Calculated properties

α-cristobalite SiO2(101) surface with a coverage of 4.9 Cl/nm², etch step (*O)SiCl3 + HCl(g) → *OH + SiCl4(g) (HCl breaking the last Si-O back bond; once the site has reacted with 2 HCl), 1.63 nm² cell by HSE06-D3(BJ)//r2SCAN+rVV10 with a CCSD(T) cluster correction (remark: not checked against measurements) → E_ads of the reactant (negative if bound) -0.22 eV, overall reaction energy (isolated reactants to isolated products) 0.64 eV, energy of reaction from infinitely separated reactants to surface-bound products prior to desorption 0.16 eV, desorption energy E_des of the volatile product 0.48 eV